DFT results

Crystal & Case & Functional & Remark & Alloy formation energy referenced to the corresponding TiS$_2$ and TiSe$_2$ sheets [meV atom⁻¹] \\
\hline
ordered TiSe$_{1.5}$S$_{0.5}$ & freestanding sheet & PBEsol & doubtful: it includes the strain energy of another functional's geometry & -4.674 \\
S1 Se1 Ti1 & freestanding sheet & PBEsol & doubtful: it includes the strain energy of another functional's geometry & -8.507 \\